A Re-vacancy complex (V_Mo–Re_Mo) in Mo (in the most stable geometry along its diffusion pathway) was studied in DFT-PBEsol (remark: a rival form or path lies close; this method missed its lab check), where its lowest principal value of the elastic dipole (positive if it expands the crystal) equals -11.8 eV, its middle principal value of the elastic dipole (positive if it expands the crystal) equals -11.8 eV and its highest principal value of the elastic dipole (positive if it expands the crystal) equals -10.9 eV.
An interstitial H atom (Hᵢ) in cubic diamond (C) (energetically preferred configuration in each charge state) was studied in hybrid DFT (HSE06), where its lowest principal value of the elastic dipole (positive if it expands the crystal) (charge +1, Fermi level at the valence band top) equals 5.5 eV, its middle principal value of the elastic dipole (positive if it expands the crystal) (charge +1, Fermi level at the valence band top) equals 5.8 eV and its highest principal value of the elastic dipole (positive if it expands the crystal) (charge +1, Fermi level at the valence band top) equals 19.1 eV.
Within DD-r2SCAN, the N–F complex (N_O–F_O) in monoclinic ZrO₂ (energetically preferred configuration in each charge state) (remark: not checked against measurements) is found to have a lowest principal value of the elastic dipole (positive if it expands the crystal) (charge 0) of 0.2 eV, a middle principal value of the elastic dipole (positive if it expands the crystal) (charge 0) of 2.1 eV and a highest principal value of the elastic dipole (positive if it expands the crystal) (charge 0) of 5.4 eV.
Within RPBE, a S-on-Ni substitution (S_Ni) in MnP-type NiSi (remark: not checked against measurements) is found to have a lowest principal value of the elastic dipole (positive if it expands the crystal) of 9.0 eV, a middle principal value of the elastic dipole (positive if it expands the crystal) of 12.0 eV and a highest principal value of the elastic dipole (positive if it expands the crystal) of 12.4 eV.
Within DD-r2SCAN, interstitial H in zinc-blende ZnS (space group F-43m) (in its lowest form at each charge) (remark: not checked against measurements) is found to have a lowest principal value of the elastic dipole (positive if it expands the crystal) (charge -1, Fermi level at the valence band top) of 0.4 eV, a middle principal value of the elastic dipole (positive if it expands the crystal) (charge -1, Fermi level at the valence band top) of 2.0 eV and a highest principal value of the elastic dipole (positive if it expands the crystal) (charge -1, Fermi level at the valence band top) of 3.0 eV.
Antisite O on the N sublattice (O_N) in sinoite (Si₂N₂O) (energetically preferred configuration in each charge state) was studied in DFT (r2SCAN) (remark: not checked against measurements), where its lowest principal value of the elastic dipole (positive if it expands the crystal) (charge -1, Fermi level at the valence band top) equals -9.3 eV, its middle principal value of the elastic dipole (positive if it expands the crystal) (charge -1, Fermi level at the valence band top) equals 2.9 eV and its highest principal value of the elastic dipole (positive if it expands the crystal) (charge -1, Fermi level at the valence band top) equals 12.0 eV.
Within DFT (r2SCAN), W on Hf's site next to interstitial H in HfZrO4 (space group Pc) (an ordered alloy, in its lowest form at each charge) (remark: the supercell may bias an open shell's anisotropy; not checked against measurements) is found to have a lowest principal value of the elastic dipole (positive if it expands the crystal) (charge 0) of -4.0 eV, a middle principal value of the elastic dipole (positive if it expands the crystal) (charge 0) of -2.0 eV and a highest principal value of the elastic dipole (positive if it expands the crystal) (charge 0) of 0.0 eV.
Within hybrid DFT (HSE06), a Zn-on-In substitution (Zn_In) in cubic In₂O₃ (energetically preferred configuration in each charge state) (remark: not checked against measurements) is found to have a lowest principal value of the elastic dipole (positive if it expands the crystal) (charge -1, Fermi level at the valence band top) of -3.6 eV, a middle principal value of the elastic dipole (positive if it expands the crystal) (charge -1, Fermi level at the valence band top) of -3.6 eV and a highest principal value of the elastic dipole (positive if it expands the crystal) (charge -1, Fermi level at the valence band top) of -2.7 eV.